First-principles data

## L10 PdZn, (100) face, top layer a half-occupied layer of Pd, then Zn
r2SCAN results
outer atoms move out from slab middle (Pd): -0.20 Å